Calculated properties

- bare (001) surface of monoclinic HfO2, C atom (in C6H16NSi; bonded to H, N and 2 C; one of 2 alike) of reacted SiH3(NiPr2) (split into C6H16NSi (on Hf and O) and H (on Hf)), adsorption density 0.95 nm⁻²: PBEsol ΔSCF on r2SCAN+rVV10 geometries (remark: not checked against measurements; the surface is metastable, as it has a lower form; other products may be lower) core-level C 1s binding-energy shift (relative to C bonded to H, N and 2 C in gaseous SiH3(NiPr2)) -0.14 eV
- one Zn adatom at the A step of Cu(111), the step with a square microfacet: RPBE (remark: the same calculation in r2SCAN+rVV10 missed its lab check on barriers) hopping barrier on the upper terrace 0.043 eV, hopping barrier along the step's foot 0.209 eV, barrier for descending the step by a hop, from its upper edge 0.154 eV, Ehrlich-Schwoebel barrier by a hop (descent saddle less terrace saddle) 0.092 eV, barrier for descending the step by exchange, from its upper edge 0.376 eV, Ehrlich-Schwoebel barrier by exchange (descent saddle less terrace saddle) 0.313 eV